Computed values

compound & symmetry & functional & result \\
\hline
LiCuInF6 & P4_2nm, tetragonal & r2SCAN & nearest-neighbour Cu–F distance 1.92 angstrom; nearest-neighbour Li–F distance 1.97 angstrom; nearest-neighbour In–F distance 2.04 angstrom \\
NaAgMnTe2 & P3m1 & r²SCAN+rVV10 & nearest-neighbour Mn–Te distance 2.73 angstrom; nearest-neighbour Ag–Te distance 2.79 angstrom; nearest-neighbour Na–Te distance 3.14 angstrom \\
YMgPd2 & Fm-3m, cubic & r2SCAN & nearest-neighbour Mg–Pd distance 2.91 angstrom; nearest-neighbour Y–Pd distance 2.91 angstrom \\
Mn3Be2Si4 & C2/c, monoclinic & r2SCAN & nearest-neighbour Be–Si distance 2.25 angstrom; nearest-neighbour Mn–Be distance 2.29 angstrom \\
Sc5Mg2NiPd2 & P4/mbm, tetragonal & r2SCAN & nearest-neighbour Sc–Pd distance 2.68 angstrom; nearest-neighbour Sc–Ni distance 2.74 angstrom; nearest-neighbour Mg–Pd distance 2.97 angstrom \\
CsCuNpSe3 & Cmcm, orthorhombic & r²SCAN+rVV10 & nearest-neighbour Cu–Se distance 2.42 angstrom; nearest-neighbour Np–Se distance 2.81 angstrom; nearest-neighbour Cs–Se distance 3.58 angstrom \\
AgRhSe4 & P2/m, monoclinic & r2SCAN & Se–Se nearest-neighbor distance 2.43 angstrom; nearest-neighbour Rh–Se distance 2.48 angstrom; nearest-neighbour Ag–Se distance 2.54 angstrom \\
Ba2YSe3 & C2/m & r²SCAN+rVV10 & nearest-neighbour Y–Se distance 2.94 angstrom; nearest-neighbour Ba–Se distance 3.15 angstrom \\
Lu6RuO12 & R-3, rhombohedral & r2SCAN & nearest-neighbour Ru–O distance 1.95 angstrom; nearest-neighbour Lu–O distance 2.14 angstrom \\
ordered Ta1.5Nb0.5Fe & P4/mmm, tetragonal & r2SCAN & nearest-neighbour Ta–Fe distance 2.68 angstrom; nearest-neighbour Ta–Nb distance 2.83 angstrom \\
Zr4Co2Ga5 & P2/m, monoclinic & r2SCAN & Co–Co nearest-neighbor distance 2.56 angstrom; nearest-neighbour Co–Ga distance 2.56 angstrom; nearest-neighbour Zr–Co distance 2.60 angstrom; Ga–Ga nearest-neighbor distance 2.65 angstrom \\
LaBiZnFeO6 & Pc, monoclinic & r²SCAN+U & nearest-neighbour Fe–O distance 1.87 angstrom; nearest-neighbour Zn–O distance 1.93 angstrom; nearest-neighbour Bi–O distance 2.09 angstrom; nearest-neighbour La–O distance 2.40 angstrom \\
Ti2NbIr & P42/mmc & r2SCAN & Nb–Nb nearest-neighbor distance 2.51 angstrom; Ti–Ti nearest-neighbor distance 2.53 angstrom; nearest-neighbour Ti–Ir distance 2.81 angstrom \\
Y5Fe2In4 & Pbam, orthorhombic & r2SCAN & nearest-neighbour Fe–In distance 2.80 angstrom; nearest-neighbour Y–Fe distance 2.90 angstrom; nearest-neighbour Y–In distance 3.19 angstrom \\
Nb5V5Si6 & Pm, monoclinic & r2SCAN & V–V nearest-neighbor distance 2.47 angstrom; nearest-neighbour V–Si distance 2.50 angstrom; nearest-neighbour Nb–Si distance 2.55 angstrom \\
Sc4RuZn & P4/mmm & r2SCAN & nearest-neighbour Sc–Ru distance 2.75 angstrom; nearest-neighbour Sc–Zn distance 2.85 angstrom \\
La8CoSn2 & C2/m & r2SCAN & nearest-neighbour La–Co distance 2.49 angstrom; La–La nearest-neighbor distance 2.95 angstrom; nearest-neighbour La–Sn distance 3.39 angstrom \\
Li2CoZnH6 & P-3m1, trigonal & r2SCAN & nearest-neighbour Co–H distance 1.57 angstrom; nearest-neighbour Zn–H distance 1.89 angstrom; nearest-neighbour Li–H distance 2.01 angstrom \\
CoNi2 & Cmcm, orthorhombic & r2SCAN & Co–Co nearest-neighbor distance 2.42 angstrom; Ni–Ni nearest-neighbor distance 2.42 angstrom \\
C12H20N4O2 & P-1 & r²SCAN+rVV10 & nearest-neighbour H–N distance 1.02 angstrom; nearest-neighbour C–H distance 1.08 angstrom; nearest-neighbour C–O distance 1.23 angstrom; nearest-neighbour C–N distance 1.34 angstrom; C–C nearest-neighbor distance 1.39 angstrom \\
Ba4LuIr3O12 & R-3m, rhombohedral & r2SCAN & nearest-neighbour Ir–O distance 1.95 angstrom; nearest-neighbour Lu–O distance 2.16 angstrom; nearest-neighbour Ba–O distance 2.88 angstrom \\
TlPbNpCl6 & P-31c & r²SCAN+rVV10 & nearest-neighbour Np–Cl distance 2.75 angstrom; nearest-neighbour Pb–Cl distance 2.89 angstrom; nearest-neighbour Tl–Cl distance 3.17 angstrom \\
Ta3Pd2 & I4/mmm & r2SCAN & nearest-neighbour Ta–Pd distance 2.71 angstrom; Ta–Ta nearest-neighbor distance 2.86 angstrom \\
KBaTaS4 & P2_1/m, monoclinic & r²SCAN+rVV10 & nearest-neighbour Ta–S distance 2.26 angstrom; nearest-neighbour Ba–S distance 3.15 angstrom; nearest-neighbour K–S distance 3.22 angstrom \\